Simulation summary

formula	system	theory	remark	activation barrier relative to the adsorbed state [eV]	apparent activation energy relative to the separated reactants [eV]
methylated amorphous SiO2 with 2.8 Si-CH3/nm² and 1.4 OH/nm² (model of SiOCH)	reaction O-H* + SiH3(NSi2H6) → O-SiH2(NSi2H6)* + H2, slab cell with a surface area of 1.45 nm²	r2SCAN+rVV10	this method missed its lab check on barriers; one patch of a glass that a learned potential made; the slab may have a lower form	1.42	0.89